DFT results

crystal & symmetry & method & remark & result \\
\hline
monoclinic Y$_3$Sc$_2$AlN$_6$ & #10 & PET-OMat-S (machine-learned potential) & - & bulk modulus 161 GPa \\
GaNi$_4$Tb & No. 191 & PBE & 4f levels left out & calculated gap between filled and empty bands at the mesh's k-points, which can be wider than the band gap (0 if under 0.1 eV) 0.00 eV \\